Simulation summary

Compound & Space group & Functional & Result & observed \\
\hline
SnF$_{4}$ & I4$_{1}$md, no. 109 & r²SCAN & magnetic moment 0.0 μB/atom & - \\
SbC$_{2}$F$_{3}$ & Pm, no. 6 & r2SCAN+rVV10 & bulk modulus 51 GPa & - \\
Rb$_{2}$Te & P6$_{2}$22, no. 180 & r2SCAN+rVV10 & density 4.00 g/cm³; energy above competing phases 122 meV/atom; cohesive energy 2.46 eV/atom & Rb2Te (phase not stated): density 3.62 g/cm³ (pycnometric) \\
ThMg2 & Fd-3m & r²SCAN & theoretical band gap 0.0 eV & - \\